The reaction C5H13O2Si* + H2O → C5H14O3Si + H* at a full inhibitor layer of trimethoxy(propyl)silane (bound by Si(nPr)(OMe)3 + H* → SiC5H13O2* + CH4O; 2.8 per nm²) on amorphous SiO2 with 4.1 OH per nm² (1.45 nm² cell) was studied in rev-vdW-DF2//r2SCAN+rVV10 (remark: r2SCAN+rVV10 missed its lab check on layers' densities and losses; one patch of a glass that a learned potential made; the slab has a lower form), where its activation barrier from the adsorbed state equals 1.33 eV, its energy of the transition state with respect to the separated reactants equals 0.95 eV, its energy of the adsorbed products relative to the separated reactants equals 0.24 eV, its reaction energy between isolated reactants and isolated products equals 0.88 eV and its gaseous product desorption energy equals 0.64 eV.